Calculated properties

Nb14WRh (space group Cmmm, orthorhombic), neutral niobium vacancy (V_Nb) (site 4 of 6), 32-atom simulation cell, with respect to the elemental phases by MACE-MPA-0 (machine-learned potential) -> defect formation energy 2.9 eV
ZnHfO3 (space group R-3, rhombohedral) by r²SCAN -> CBM effective mass 0.41 m0
TiMo3S2Se6 (space group P3m1, trigonal), neutral sulfur vacancy (V_S) (site 1 of 2), 48-atom simulation cell, with respect to the elemental phases by PET-OMAD-S (machine-learned potential) (remark: doubtful: it includes the strain energy of another functional's geometry) -> defect formation energy 3.4 eV
stannite Cu2CdSnS4 (space group I-42m), Nb substituting for Cd, 1 in 4 by WC (remark: doubtful: it includes the strain energy of another functional's geometry) -> substitutional energy 0.4 eV
Ti5Ru8Al3 (space group P2/m, monoclinic), neutral ruthenium antisite on the aluminum site (Ru_Al) (site 1 of 2), 32 atoms per supercell by r²SCAN -> density of states within about 0.4 eV of the Fermi energy 0.422 states/eV per atom
VRh2Ga (space group I4/mmm), (100) surface, 3.9 Å film by HSE (remark: doubtful: it includes the strain energy of another functional's geometry) -> γ_surf 2.1 J/m²
LaCu2Zn2 (space group I4/mmm, tetragonal), substitutional platinum impurity at the copper site (Pt_Cu), 1 out of 10 by MS1 -> density of states within about 0.4 eV of the Fermi energy 0.593 states/eV per atom
orthorhombic perovskite MgTiO3 by TPSSh -> theoretical band-gap energy 3.5 eV [expt.: MgTiO3 (R-3): band gap = 3.7 eV (298 K)]